DFT results

(110)-oriented tetragonal tungsten disilicide surface; the study of adsorption in HSE06+D4 (starting from r2SCAN's structures); adsorption energy of O by HSE06+D4: -0.81 eV
Ga2SbAs (space group I-42d), (102) surface; the study of adsorption in HSE06+D4 (starting from r2SCAN's structures); adsorption energy of O by HSE06+D4: 0.80 eV; adsorption energy of S by HSE06+D4: -0.33 eV; adsorption energy of O less that of S by HSE06+D4: 1.132 eV
(110)-oriented zincblende aluminum phosphide surface (space group F-43m); the study of adsorption in HSE06+D4 (starting from r2SCAN's structures); adsorption energy of O by HSE06+D4: 0.31 eV; adsorption energy of S by HSE06+D4: -0.27 eV; adsorption energy of O less that of S by HSE06+D4: 0.58 eV
(101)-oriented orthorhombic SiW2 surface (space group Fddd); the study of adsorption in HSE06+D4 (starting from r2SCAN's structures); adsorption energy of O by HSE06+D4: -1.72 eV